According to PBEsol at r2SCAN's lattice, a complex of a Sc dopant on a Si site and Si on the C site in 4H-silicon carbide (4H polytype, charge 0, C3v symmetry) has an interatomic distance d_Si–Si from the defect Si, averaged over 3 adjacent Si atoms of 2.181 Å.